Simulation summary

substrate-free Hf0.5Zr0.5O2 film 6 cation layers thick, cut parallel to the (101) plane of the tetragonal P42/nmc crystal, indexed on a 3.6 × 3.6 × 5.2 Å cell, Hf and Zr in alternate planes, with 2 H2O taken up on each face, doped with 2 N for O and 1 O vacancy per 45 Å² cell, dopants in the outermost cation layer at the face with the higher vacuum level before doping / r2SCAN+rVV10 (remark: not checked against measurements) / N solution energy E_sol (NH3 as source, H2O as by-product): 1.286 eV per N